DFT results

| compound | space group | theory | remark | energy relative to the composition-weighted average of Ba$_3$MoO$_6$ and Ba$_3$WO$_6$ in their R-3 forms [meV atom⁻¹] |
|---|---|---|---|---|
| ordered Ba$_3$Mo$_{0.5}$W$_{0.5}$O$_6$ | R-3, no. 148 | TPSSh | doubtful: it includes the strain energy of another functional's geometry | 1.006 |